Simulation summary

At the HSE06 level, Sn<sub>3</sub>GeO<sub>8</sub> (space group Immm) (under biaxial strain of -2.4% in the (001) plane) shows a calculated band-gap energy of 3.54 eV.
According to r2SCAN, Lu<sub>8</sub>AsPS<sub>4</sub> (space group Amm2) (at the lattice parameters of Sc<sub>8</sub>AsPS<sub>4</sub>) has an average nearest-neighbor distance of 2.528 Å and an average distance from the Lu site to the atoms in its nearest-neighbour shell of 2.636 Å.
At the r2SCAN level, trigonal Ti2SiCrC4 (space group P3m1) (lattice fixed to that of Ti2SiMoC4) shows a bulk modulus B of 159 GPa.
At the r2SCAN level, CdB2O4 (space group I4/m) (-3.6% uniaxial strain along [001], other dimensions held) shows a hole effective mass (harmonic mean over directions) of 1.479 m0, a strain energy per atom of 18.01 meV atom⁻¹ and a uniaxial tensile stress (negative in compression) of -15.25 GPa.
At the EAM (force field) level, Co<sub>6</sub>CuNi<sub>5</sub> (space group Immm) shows a bulk modulus B of 176 GPa.
At the MEAM (force field) level, MnFe7 (space group I4/mmm) (remark: without LO-TO splitting) shows a highest optical phonon frequency at Γ of 281 cm-1.
At the PET-OMat-S (machine-learned potential) level, Au<sub>2</sub>CdGeS<sub>4</sub> (space group Pmn2<sub>1</sub>) shows a heat of formation of -0.25 eV/atom.
According to HSE06, iron trigallide (space group P4<sub>2</sub>/mnm) has a calculated smallest direct gap of 1.554 eV.
At the HSE06 level, Mg<sub>3</sub>Y<sub>3</sub>RhAgZn (space group P-6) shows a calculated band-gap energy of 0.00 eV.
According to PET-OMat-S (machine-learned potential), Pd<sub>3</sub>Cu<sub>3</sub>Sn<sub>2</sub> (space group Pmmm) has a modulus of rigidity (Hill average) of 32.57 GPa, a Young's modulus (Voigt–Reuss–Hill average) of 90.01 GPa, a VRH Poisson's ratio of 0.382, a v<sub>L</sub> (polycrystal) of 4.123 km/s, an isotropic aggregate V<sub>S</sub> of 1.802 km/s and a θ<sub>D</sub> from the mean sound velocity of 243.2 K.
According to HSE06+D3, tellurium(IV) oxide (space group C2/c) (+1.5% shear deformation between [100] and [010]) has an average nearest-neighbor distance of 1.905 Å, a distance from oxygen to the closest atom in its first coordination shell of 1.904 Å and a longest O–X distance (X = first-shell neighbor) of 2.076 Å.
According to AM05, Zn<sub>4</sub>Hg<sub>3</sub>Se<sub>3</sub>Te<sub>4</sub> (space group R3m) (under biaxial strain of +2% in the (0001) plane) has a calculated band-gap energy of 0.00 eV.